First-principles data

At the r2SCAN level, intermetallic Co2HfAl(111) in No. 225 (outermost layer half a layer of Hf, subsurface Co) shows a surface energy γ of 2.87 J/m2.
According to r2SCAN with HSE06 band edges, interstitial H in magnesium beryllium tin phosphide (MgBeSn2P4) in No. 82 (in the growth environment that most promotes this defect) has a formation energy (charge +1, Fermi level at VBM) of 0.55 eV, a formation energy (charge 0, Fermi level at VBM) of 2.07 eV and a formation energy (charge -1, Fermi level at VBM) of 3.04 eV.
At the r2SCAN with HSE06 band edges level, a Mg-for-In substitution in indium antimonate in No. 14 (remark: further charges may be stable) shows a number of unpaired electrons in the 0 charge state of 1 and a number of unpaired electrons in the -1 charge state of 0.00.
According to HSE06, the (001) surface of La2GaN3 in C2/c (ending in N over La, from the bulk band edges) has an E_vac − E_VBM of 4.59 eV.
According to r2SCAN with HSE06 band edges, a vacancy on the Pt sublattice in Li2Pt(IO3)6 in No. 143 has a number of unpaired electrons in the +3 charge state of 1, a number of unpaired electrons in the 0 charge state of 2, a number of unpaired electrons in the -1 charge state of 1, a number of unpaired electrons in the -2 charge state of 0.00 and a number of unpaired electrons in the -4 charge state of 0.00.
At the r2SCAN+rVV10 level, niobium selenide (Nb2Se9) in No. 2 shows a hull distance of 0.0 meV atom⁻¹, an atomization energy per atom of 4.03 eV/atom and a volumetric mass density of 5.21 g cm⁻³.
According to HSE06, Ba2VO(PO4)2(110) in No. 15 (outermost layer O, subsurface O and BaO, from the bulk band edges) has an E_vac − E_VBM of 6.17 eV.
At the r2SCAN with HSE06 band edges level, Mg vacancy in MgAl2TiO6 in R3 shows a full width at half maximum of the emission band at room temperature for electron capture at charge -1 of 0.78 eV.
According to r2SCAN+rVV10, Ag2HgGeSe4 in No. 121 has an E_form of -0.22 eV/atom.
According to HSE06, the (110) surface of CaTaO2N in Pmc21 (ending in O (out of Ca2ON) over Ta, ON, Ca2N (out of Ca2ON) and O, from the bulk band edges) has an E_vac − E_VBM of 4.33 eV.
At the r2SCAN level, ZnFe5O8 in F-43m shows a shortest Fe–O bond length of 1.90 Å and a shortest Zn–O bond length of 1.95 Å.
At the r2SCAN level, a random substitutional alloy of ZrxY1−xIrSi (x = 0.25) in No. 62 shows a mixing energy of 17.6 meV atom⁻¹, an enthalpic interaction parameter of 0.282 eV per shared site, a volumetric mass density of 9.84 g cm⁻³ and a V/V_Vegard − 1 of -0.1 %.
According to r2SCAN, orthorhombic ruthenium sesquisilicide(110) (outermost layer Si, subsurface Si and Si, from the bulk band edges) has an EA of 4.30 eV.
At the r2SCAN with HSE06 band edges level, a Ta self-interstitial in lithiowodginite (LiTa3O8) (in the growth environment that most promotes this defect) (remark: further charges may be stable) shows a defect formation energy E^f for a mid-gap Fermi level of -5.01 eV.
According to r2SCAN with HSE06 band edges, Al on Si's site in NaAlSiO4 in Pca21 (site 4a at 0.22 0.05 0.37) has a transition level ε(0/-1) measured from the VBM of 1.78 eV and a transition level ε(0/-1) measured down from the CBM of 4.74 eV.
According to r2SCAN, intermetallic Ca2Au2InAl3(001) in No. 8 (outermost layer Ca, subsurface Au) has a work function φ of 2.76 eV.
According to r2SCAN with HSE06 band edges, a vacancy on the Be sublattice in zinc beryllium selenide (Zn3BeSe4) in No. 121 has a transition level ε(-1/-2) measured from the VBM of 1.01 eV and a transition level ε(-1/-2) measured down from the CBM of 1.97 eV.
According to r2SCAN with HSE06 band edges, interstitial H in tantalum ruthenium arsenide (TaRuAs) in No. 216 (in the growth environment that most promotes this defect) has a formation energy (charge +1, Fermi level at VBM) of 0.94 eV and a formation energy (charge -1, Fermi level at VBM) of 3.38 eV.
According to r2SCAN with HSE06 band edges, antisite Cd on the S sublattice in ordered Mg0.8Cd0.2S in No. 119 (Wyckoff 4f, x = 0, y = 0.5, z = 0.05, most favourable chemical potentials for this defect) has a formation energy (charge -2, Fermi level at VBM) of 11.29 eV.
According to r2SCAN+rVV10 with HSE06 band edges, Te on Se's site in Cd2TeSe in I-42d (in the growth that favours it most) has a defect formation energy E^f for a mid-gap Fermi level of 0.06 eV.
According to r2SCAN+rVV10 with HSE06 band edges, interstitial Sr in Sr3ScP3 in P21/c (remark: further charges may be stable) has a number of unpaired electrons in the +2 charge state of 0.00 and a number of unpaired electrons in the +1 charge state of 1.
According to r2SCAN, ordered CoGa0.25Al0.75(001) in No. 47 (outermost layer CoGa, subsurface CoAl and, on the other side, outermost layer CoAl, subsurface CoAl and CoAl) has a mean specific surface energy of 2.04 J/m2 and a mean tensile surface stress τ (in-plane average) of 2.4 N/m.
At the r2SCAN level, intermetallic YMgGa(11-21) in No. 189 (outermost layer MgGa, subsurface Y) shows a work function φ of 3.74 eV.
According to r2SCAN, the (110) face of iron boride (Fe2B7) in No. 55 (outermost layer 4 B, subsurface 4 B and, on the other side, outermost layer FeB3, subsurface Fe2B2) has a mean specific surface energy of 3.05 J/m2 and a mean tensile surface stress τ (in-plane average) of 4.5 N/m.
According to HSE06, O vacancy in ε-Bi2O3 in Pccn (site 4c at 0.25 0.25 0.49) has a transition level ε(+2/0) measured from the VBM of 2.55 eV, a transition level ε(+2/0) measured down from the CBM of 0.72 eV, a transition level ε(0/-2) measured from the VBM of 3.22 eV and a transition level ε(0/-2) measured down from the CBM of 0.05 eV.
At the r2SCAN level, the (30-1) face of praseodymium holmium sulfide (PrHo3S6) in No. 11 (outermost layer S, subsurface 2 S) shows an out-of-plane displacement of outer sulfur atoms (positive away from the slab centre) of -0.13 Å.
At the r2SCAN+rVV10 with HSE06 band edges level, a Ba-for-Rb substitution in rubidium gold selenide (RbAuSe) in No. 63 (in the growth environment that most promotes this defect) shows a formation energy (charge +1, Fermi level at VBM) of 0.01 eV and a formation energy (charge -1, Fermi level at VBM) of 4.53 eV.
According to r2SCAN, intermetallic Fe4AgAl5(101) in No. 123 (outermost layer Fe, subsurface Al) has an out-of-plane displacement of outer iron atoms (positive away from the slab centre) of 0.05 Å.
At the r2SCAN with HSE06 band edges level, a Sm-for-Hf substitution in ordered Hf0.25Ti0.75O2 in No. 2 shows a full width at half maximum of the emission band at room temperature for electron capture at charge 0 of 0.64 eV.
According to r2SCAN, the (01-12) face of molybdenum sulfide (Mo3S4) in No. 148 (outermost layer S, subsurface S and Mo) has a work function φ of 5.55 eV.
At the r2SCAN+rVV10 level, a neutral vacancy on the In sublattice in intermetallic Ba5In2Bi5 in No. 12 (under indium-rich conditions) shows a formation energy E_f of -0.30 eV.
According to HSE06, antisite As on the Ga sublattice in Ga27As26N in No. 1 (Wyckoff site 1a, x = 0.26, y = 0.52, z = 0.93) (remark: further charges may be stable) has a transition level ε(+2/+1) measured from the VBM of 0.58 eV, a transition level ε(+2/+1) measured down from the CBM of 0.49 eV, a transition level ε(+1/0) measured from the VBM of 0.94 eV and a transition level ε(+1/0) measured down from the CBM of 0.13 eV.